compound  symmetry  system  functional  remark  γ_surf [J m-2]
Ba1 S3 Sn1  Pnma, orthorhombic  (112) slab  r²SCAN+rVV10  -  0.6
NiGeTeO6  P-31c  (0001) surface  r²SCAN+U  -  0.8
N6 Y5 Zr1  C2/m, monoclinic  (311) slab  r²SCAN  -  1.2
BaZnS2  Pnma  (001) surface  r²SCAN  -  0.6
Cu6 Ge1 In1  P-6m2, hexagonal  (21-30) slab  r²SCAN+rVV10  -  1.4
Co6 Ga1 Ge1  P4/mmm, tetragonal  (113) slab  r²SCAN  -  2.0
Ga8 La3  Immm, orthorhombic  (114) slab  r²SCAN  -  0.9
As4 Cd2 Ge1 Si1  I-4, tetragonal  (116) slab  r²SCAN+rVV10  -  0.8
η2-CuAl  -  (010) slab  r²SCAN  -  1.4
Hf3 O8 Si1  P-43m, cubic  (100) slab  r²SCAN  -  1.6
Fe2 Si2 Y1  I4/mmm, tetragonal  (001) slab  r²SCAN  -  2.0
Mg1 Se2 Zn1  I-42d, tetragonal  (110) slab  r²SCAN  -  0.5
Ti1 W7  P4/mmm, tetragonal  (201) slab  r²SCAN  -  3.7
Sr2Nb2O7  Fd-3m  (111) surface  r²SCAN  may be polar  1.7
Y4HfN5  I4  (130) surface  r²SCAN  -  1.2
Mg3 S1 Se2  Cc, monoclinic  (33-1) slab  r²SCAN  -  0.6
MnNi3Ge2  P21/m  (101) surface  r²SCAN  -  1.2
pyrochlore bismuth stannate  Fd-3m, cubic  (331) slab  r²SCAN  may be polar  1.1
Co3 Fe1 Mn4  Immm, orthorhombic  (101) slab  r²SCAN  -  2.3
Ca2 Hg1  Pnma, orthorhombic  (101) slab  r²SCAN  -  0.6
B1 yttrium nitride  -  (100) slab  r²SCAN  -  1.1
V-phase Sc2AlSi2  -  (221) slab  r²SCAN  -  1.4
Fe4 Ge2 Lu1  Pnnm, orthorhombic  (120) slab  r²SCAN  -  1.7
cubic perovskite BaNbO3  -  (211) slab  r²SCAN  -  1.5